Computed values

compound & system & theory & remark & result \\
\hline
clean (111) surface of aluminum & surface Al atom (bonded to 8 Al, and to Cl of the adsorbate; 0.1 Å above the adsorbate-free surface's top heavy atom) beside reacted ClF3 (split into Cl (on Al) and 3 × F (on Al)), adsorbed at an areal density of 0.91/nm² & RPBE ΔSCF on r2SCAN+rVV10 geometries & its lab check passed, but had no case like this; other products may be lower & BE(Al 2p3/2) relative to the Fermi edge with single-line experimental calibration 73.07 eV; binding energy offset of the aluminum 2p3/2 photoemission peak from the substrate's own peak 0.43 eV \\
bare AlN(10-10) & surface Al atom (bonded to 3 N, and to W of the adsorbate; 0.1 Å above the adsorbate-free surface's top heavy atom) beside reacted W(CO)6 (split into C6O5W (on Al and N) and O (on Al)), coverage 1.08 per nm² & PBEsol ΔSCF on r2SCAN+rVV10 geometries & its lab check passed, but had no case like this; its calibration, in a metal, may not carry over; other products may be lower & binding energy E$_{b}$ of the aluminum 2p3/2 level with respect to the vacuum level of the surface without adsorbates (calibrated to one measured line) 78.57 eV \\